When Sn3TeSe8 (space group R-3m) is calculated with HISS, the calculated band gap is 0.4 eV.

When InMn2Ge (space group I4mm) is calculated with PET-OMat-S (machine-learned potential), the elastic constant C44 is 59.68 GPa, the Poisson's ratio (Hill average) is 0.203, the longitudinal speed of sound in a polycrystal is 4.276 km/s, the transverse speed of sound in a polycrystal is 2.611 km/s and the elastic Debye temperature is 344.8 K.

When In4P3N (space group P-43m) is calculated with WC (remark: doubtful: it includes the strain energy of another functional's geometry), the energy of mixing from InP and InN in the F-43m structure is 95.10 meV/atom.

We ran PBEsol on MnPtCaSi2 (space group I-4m2) and found that its bulk modulus is 128 GPa.